DFT results

the reaction MoOCl4* → MoOCl3* + Cl* on Mo(321) precovered with 5.4 Si per nm², 1.11 nm² cell by harmonic transition-state theory on rev-vdW-DF2 (remark: this method missed its lab check on clean surfaces' barriers; may be too fast, as any rise to the separated fragments isn't counted; further bonds break past the saddle) -> reactive sticking coefficient at 300 °C (log10) 0.0